Simulation summary

Q: What does PBEsol give for rs-MgO (16-f.u. supercell, 1 Mg replaced with Be) ((111) film at -2% biaxial strain, space group Cm, pseudocubic axes a ≤ b ≤ c, single domain at 0 K and fixed strain) (remark: not checked against measurements; r2SCAN+rVV10 misses the rise in permittivity seen in real (Be,Mg)O films)?
A: The permittivity between fields of ±1 MV/cm (normal to the film) is 10.6, the polarization induced by 1 MV/cm (normal to the film, in the stiffer sense) is 0.85 μC/cm² and the energy density stored at 1 MV/cm (normal to the film, in the stiffer sense) is 0.42 J/cm³.

Task: estimate the HSE06 on r2SCAN geometries result for a Zn atom (neighbours O at 1.89, 1.91 and 2.01 Å; nearest metal Zn at 2.76 Å; 2.25 Å from the defect) at an O vacancy (charge +1; the missing O was bonded to 1 Ga and 3 Zn; nearest metals Ga at 1.6 Å, Zn at 2.3 Å, Zn at 2.4 Å, Zn at 2.5 Å and Ga at 3.5 Å) in amorphous Ga-Zn oxide (Ga:Zn = 1:2) (remark: a learned potential made the glass; this form is never the stable one in HSE06).
Answer: net s spin on the atom (in its PAW sphere) 0.023 electrons, net p spin on the atom (in its PAW sphere) 0.036 electrons and net d spin on the atom (in its PAW sphere) 0.013 electrons

Q: What does r2SCAN give for a Ga atom (bonded to 4 O; 3.89 Å from the defect) at an O vacancy holding one H (charge -1; as H on metal; the missing O was bonded to 1 In, 1 Ga and 1 Zn; nearest metals In at 2.2 Å, In at 2.6 Å, Ga at 3.3 Å, Zn at 3.6 Å and Ga at 3.8 Å) in amorphous In-Ga-Zn oxide (In:Ga:Zn = 2:1:1) (remark: such values missed their lab check; a learned potential made the glass; it may ionize in a larger cell; metals trap two of the electrons, and in HSE06 such forms are almost never as stable as charge +1; includes a lasting rearrangement of the glass)?
A: The quadrupole coupling C_Q of ⁷¹Ga is -19.5 MHz and the field-gradient asymmetry η is 0.59.

Q: What does PBEsol give for antipolar orthorhombic (Pbca) Hf0.5Zr0.5O2 with Ca on 3.12% of cation sites, compensating vacancies on 1.56% and uncompensated vacancies on 1.56% of O sites (zero pressure, one Zr16Hf15CaO62 SQS) (remark: not checked against measurements)?
A: The energy relative to the polar Pca21 phase is -11.3 meV per formula unit.

Task: estimate the scalar-relativistic ωB97M-V result for a two-atom system of uncharged S and La in free space (pair energy minus the sum of the isolated-atom energies, lowest state found) (remark: not checked against measurements).
Answer: interaction energy (0.6 Å apart) 905.3 eV, interaction energy (0.7 Å apart) 543.3 eV, interaction energy (0.8 Å apart) 349.7 eV, interaction energy (0.9 Å apart) 236.4 eV, interaction energy (1 Å apart) 160.6 eV and interaction energy (1.1 Å apart) 108.9 eV

Q: What does r2SCAN+rVV10 with HSE06 band edges give for Mn substituting for Al (Mn_Al) in aluminum antimonide (AlSb) (optimal growth conditions for doping, Mn at -0.43 eV and Al at -0.3 eV on a chemical-potential scale where the pure elements are 0) (remark: the defect may not keep this charge in a larger cell; not checked against measurements)?
A: The formation energy with Fermi level at valence band top (charge -2) is 3.90 eV.

Task: estimate the PBEsol result for rs-MgO (16-f.u. supercell, 1 Mg replaced with Be) ((001) film clamped to the lattice of TiN, space group Cm, pseudocubic axes a ≤ b, single domain at 0 K and fixed strain) (remark: the same calculation in r2SCAN+rVV10 missed its lab check; r2SCAN+rVV10 misses the rise in permittivity seen in real (Be,Mg)O films).
Answer: lowest principal static permittivity 10.2, middle principal static permittivity 10.4 and highest principal static permittivity 11.0

Task: estimate the ωB97M-V//PBE0-D3(BJ) result for the gas-phase reaction Ni(CO)3(NMe3) → Ni(CO)2(NMe3) + CO (remark: this method missed its lab check).
Answer: bond dissociation enthalpy at 298 K 96.6 kJ/mol, Gibbs energy of reaction at 298 K and 1 bar 46 kJ/mol, Gibbs energy of reaction at 500 K and 1 bar 10 kJ/mol and Gibbs energy of reaction at 700 K and 1 bar -25 kJ/mol

Q: What does LAK + Landauer transport give for P at the (221)[1-10] Σ9 STGB of fcc Cu (substitutional solute on the Cu site, 1.3 atoms nm⁻²) (remark: the same calculation in r2SCAN missed its lab check on pure metals' clean boundaries; may not be converged)?
A: The specific resistance added to the clean boundary's is 0.088 fΩ m², the specific resistance is 0.342 fΩ m², the mean electron reflection probability is 28.0 % and the Landauer conductance per area is 0.8188 ×10¹⁵ S/m².

Task: estimate the r2SCAN result for the 11 O atoms (those within 4 Å of the defect) at an O vacancy holding one H (charge +1; as H on metal; the missing O was bonded to 1 In and 3 Zn; nearest metals Zn at 1.9 Å, Zn at 2.0 Å, Zn at 2.1 Å, Zn at 2.7 Å and In at 3.0 Å) in amorphous In-Zn oxide (In:Zn = 1:1) (remark: not checked against measurements; a learned potential made the glass; includes a lasting rearrangement of the glass; without the cell's charged background, about 0.2 eV higher per unit of positive charge).
Answer: mean initial-state O 1s binding-energy shift (relative to the same atoms without the defect) 0.00 eV

Q: What does r2SCAN (VASP) give for Sb on Al's site at the intrinsic stacking fault on (111) in AlP (F-43m) (charge 0, relative to its site in the bulk) (remark: not checked against measurements)?
A: The site energy (0.4 Å from the fault's middle towards the cation face, in hexagonal stacking) is -0.219 eV, the site energy (2.8 Å from the fault's middle towards the anion face, in hexagonal stacking) is -0.044 eV, the site energy (3.6 Å from the fault's middle towards the cation face, in cubic stacking) is -0.142 eV, the site energy (5.9 Å from the fault's middle towards the anion face, in cubic stacking) is 0.000 eV and the site energy (9.9 Å from the fault's middle towards the cation face, in cubic stacking) is 0.000 eV.

Task: estimate the r2SCAN+rVV10 on rescaled rev-vdW-DF2 geometries result for Al/Ni-terminated NiAl(110) with one outermost Al atom replaced by Br (structural relaxation displaces bromine from the site) (remark: the same calculation in rev-vdW-DF2 missed its lab check on pure metals; metastable, as the impurity lies lower away from the site).
Answer: substitution energy (Br taken from gaseous HBr minus ½ H2, Al returned to solid Al) 0.98 eV and segregation energy (from the like site 4.2 Å deep, negative if this site is favored) -3.98 eV

Q: What does r2SCAN give for Ti segregated at the Σ7 (21-30)[0001] symmetric tilt grain boundary in hcp Ru (one solute per 0.61 nm² of GB, occupying the most loosely packed Ru site) (remark: this method missed its lab check)?
A: The segregation energy from a substitutional site in bulk Ru (negative if bound) is -0.97 eV.

Q: What does PBEsol ΔSCF on r2SCAN+rVV10 geometries give for a Cl atom (in Cl3H2MoN; bonded to Mo; accepting 2 H bonds from O) of the adsorbed product of the step O-MoCl4* + NH3 → O-MoCl3(NH2)* + HCl (earlier: MoCl5 binds at O-H and loses Cl as HCl) on low-cristobalite SiO2 (101) facet terminated by single silanols at 4.9/nm² (adsorption density 0.61 nm⁻²) (remark: its lab check passed, but had no case like this; the product may have lower forms)?
A: The core-level Cl 2p3/2 binding energy (from the vacuum level of the adsorbate-free surface, calibrated to one measured line) is 204.58 eV.

Task: estimate the DD-r2SCAN result for a C self-interstitial (C_i) in 4H-silicon carbide (overall spin moment 1 μB when the defect charge is +1, 2 μB when it is 0) (remark: the spin is unsure; such barriers missed their lab check, and real ones can be far lower).
Answer: Marcus capture barrier (electron capture at charge +1) 1.10 eV and Marcus capture barrier (hole capture at charge 0) 0.69 eV

Task: estimate the optB88-vdW//r2SCAN+rVV10 result for the reaction N-H* + MoO2Cl2 → N-MoO2Cl* + HCl at a full inhibitor layer of butylamine (bound by BuNH2 → C4H11N*; 1.7 per nm²), less one molecule per cell, on amorphous Si3N4 surface with 4.3 NH2 nm⁻² and 4.3 NH nm⁻² (lateral cell area: 1.16 nm²) (remark: not checked against measurements; its edge-sharing tetrahedra may be unusually reactive; one patch of a glass that a learned potential made; the slab has a lower form).
Answer: reaction energy (from the separated reactants to the separated products) -0.65 eV